optB88-vdW//r2SCAN+rVV10 run on OH-terminated monoclinic HfO2(-111) (2.3 terminal and 2.3 bridging OH nm⁻²), reaction O-H* + MoOCl4 → O-MoOCl3* + HCl, slab cell with a surface area of 1.31 nm² (remark: not checked against measurements) finished: ΔE_rxn (separated reactants → separated products) = -0.94 eV
transition-state theory on r2SCAN+rVV10 run on NH2/H-terminated Si(100)-(2×1) (one of each per dimer, all NH2 on the same side of the dimer row), reaction Mo(CO)6 → MoC6O6(NH2)* (in which the surface's Si-N bond parts, with what it took from the surface in brackets), 1.18 nm² periodic slab, gas held at 10 Pa (remark: this method missed its lab check on sticking probabilities; the product can fall back, so it assumes a further step that takes 1 s; with estimated vibrations) finished: log10 of the net rate per site in s⁻¹ at 150 °C, for this reaction in the absence of competing ones = -13.2, log10 of the net rate per site in s⁻¹ at 250 °C, for this reaction in the absence of competing ones = -13.7, log10 of the net rate per site in s⁻¹ at 350 °C, for this reaction in the absence of competing ones = -14.0, log10 of the net rate per site in s⁻¹ at 450 °C, for this reaction in the absence of competing ones = -14.2